DD-PBE0 on HSE06 geometries gives C on N's site in wurtzite AlN [P63mc] (charge 0, spin 1/2, about Cs symmetry, nucleus: C with 4 Al at 1.93 to 2.03 Å, part of the defect and with the most spin) a ¹³C Fermi contact term a of 17.9 MHz, a ¹³C anisotropic hyperfine parameter b (A∥ = a + 2b) of 55.2 MHz and an integrated spin magnetization in the atom's Voronoi volume of 0.614 electrons.
transition-state theory on rev-vdW-DF2//r2SCAN+rVV10 predicts that the reaction Hf(NMe2)4 → C8H23HfN4* + H* (by C-H scission; Hf(NMe2)4 = tetrakis(dimethylamido)hafnium) at a full inhibitor layer of iodoethane (bound by EtI → C2H4* + I* + ½ H2; 2.5 per nm²), less one molecule per cell, on Ru(0001) (clean surface) (in-plane cell area 1.57 nm², pressure of the gas 10 Pa) (remark: not checked against measurements; the inhibitors move aside, over an unknown barrier; with estimated vibrations) has an Arrhenius Ea of the reaction from the adsorbed state at 250 °C of 0.25 eV, a log k (base 10, k in s⁻¹) for the surface reaction from the adsorbed state at 250 °C of 10.7 and a log10 of the reactive uptake coefficient at 250 °C of -5.4.
r2SCAN+rVV10 gives Si2H6 bound to hydroxylated α-Al2O3(0001), areal density of bridging OH 15.3/nm² (molecular adsorption, coverage 0.73 nm⁻²) (remark: some Bader basins are ill defined) an adsorbate charge state from Bader charge analysis (net charge, electron gain negative) of 0.01 e.
transition-state theory on rev-vdW-DF2//r2SCAN+rVV10 predicts that the reaction O-H* + MoO2Cl2 → O-MoO2Cl* + HCl at a full inhibitor layer of acetic acid (bound by AcOH + OH* → C2H3O2* + H2O; 3.9 per nm²), less one molecule per cell, on amorphous Ta2O5 film surface with an areal OH density of 4.7/nm² (in-plane cell area 1.27 nm², pressure of the gas 10 Pa) (remark: not checked against measurements; from a constrained structure, not a true saddle; one patch of a glass that a learned potential made; other bonds change too; the slab has a lower form; with estimated vibrations) has a log10 of the reverse rate constant in s⁻¹ at 400 °C of 8.9.
LAK on r2SCAN geometries gives an H atom (neighbours Ga at 1.58 Å (which has 3 O); nearest O at 2.50 and 2.59 Å) at an O vacancy holding one H (charge -1; as H on metal; the missing O was bonded to 1 In, 2 Ga and 1 Zn; nearest metals Ga at 1.8 Å, In at 2.5 Å, Ga at 2.5 Å, Zn at 2.7 Å and Zn at 2.9 Å) in amorphous InGaZnO4 of low density (5.53 g/cm³) (remark: such values missed their lab check, which had only other elements; a learned potential made the glass; it may ionize in a larger cell; metals trap two of the electrons, and in HSE06 such forms are almost never as stable as charge +1; includes a lasting rearrangement of the glass) a ²H C_Q of 0.073 MHz and a quadrupolar asymmetry parameter ηQ of 0.19.
r²SCAN predicts that nitrogen incorporated in place of oxygen in the amorphous Ga2O3 network (charge state q = 0, N with Ga neighbors at 1.87 Å, 1.94 Å and 1.95 Å) (remark: a learned potential made the glass) has a Bader partial charge on that nitrogen of -1.16 e.
rev-vdW-DF2 gives the reaction CH3NC(a) → CH2NC(a) + H(a) on RhSi(011) in the MnP structure with Si termination (axes b < a < c) (remark: this method missed its lab check) a forward activation barrier from the adsorbed reactant of 1.26 eV.
GGA-PBEsol gives gallium-doped AlN, hexagonal BN-like polymorph with planarity enforced, 16.7% cation-site doping (zero external stress, random alloy modelled by one Al40Ga8N48 SQS) a cell parameter a of 3.304 Å and a cell parameter c of 4.231 Å.